Simulation summary

formula & system & theory & remark & ²H quadrupolar coupling constant (C_Q) [MHz] & electric-field-gradient (EFG) asymmetry η \\
\hline
InGaZnO$_{4}$ (amorphous, low density, 5.24 g/cm³) & H atom (neighbours Zn at 1.53 Å (which has 3 O), In at 2.39 Å (6 O); nearest O at 2.49 and 2.52 Å) at an O vacancy holding one H (charge -1; as H on metal; the missing O was bonded to 2 In and 1 Zn; nearest metals In at 1.6 Å, In at 1.8 Å, Zn at 2.2 Å, Zn at 2.6 Å and In at 3.4 Å) & LAK on r²SCAN geometries & such values missed their lab check, which had only other elements; a learned potential made the glass; metals trap two of the electrons, and in HSE06 such forms are almost never as stable as charge +1 & 0.079 & 0.13 \\